First-principles data

[HSE06-D3(BJ)//r2SCAN+rVV10] methylated amorphous SiO2 with 2.8 Si-CH3/nm² and 1.4 OH/nm² (model of SiOCH), reaction O-H* + Ru(EtCp)(NC4H4) → O-Ru(EtCp)* + pyrrole (Ru(EtCp)(NC4H4) = (ethylcyclopentadienyl)(pyrrolyl)ruthenium), 1.45 nm² of surface per supercell (remark: r2SCAN+rVV10 missed its lab check on barriers; one patch of a glass that a learned potential made; the slab may have a lower form): surface reaction barrier starting from the adsorbed state = 1.41 eV, apparent activation energy relative to the separated reactants = 0.21 eV
[rev-vdW-DF2//r2SCAN+rVV10] (001)-(2×1) surface of Si, clean away from the reaction site, reaction Br* + H* → HBr(g) (recombinative desorption) at the two atoms of one dimer (Si-Br and Ge-H), slab model with a 2.36 nm² lateral cell (remark: r2SCAN+rVV10 missed its lab check on barriers; a lower path may exist; no saddle was found): forward activation energy = 2.23 eV
[ωB97M-V//r2SCAN+rVV10] Si(100)-(2×1):OH,H (one pair per dimer, OH confined to one side of the dimer row), reaction BuSH → SBu* + H* (by S-H scission, opening one of the surface's Si-Si bonds; BuSH = butanethiol), 1.18 nm² of surface per supercell (remark: r2SCAN+rVV10 missed its lab check on barriers): surface reaction barrier starting from the adsorbed state = 1.79 eV, apparent activation energy relative to the separated reactants = 1.14 eV
[ωB97M-V//r2SCAN+rVV10] a-Si3N4 surface bearing 4.3 NH2 groups and 4.3 NH groups per nm², reaction N-H* + SiH3(NiPr2) → N-SiH3* + HNiPr2 (SiH3(NiPr2) = (diisopropylamino)silane), 1.16 nm² of surface per supercell (remark: r2SCAN+rVV10 missed its lab check on barriers; a lower path may exist; its edge-sharing tetrahedra may be unusually reactive; one patch of a glass that a learned potential made; the slab has a lower form): surface reaction barrier starting from the adsorbed state = 1.35 eV, apparent activation energy relative to the separated reactants = 0.57 eV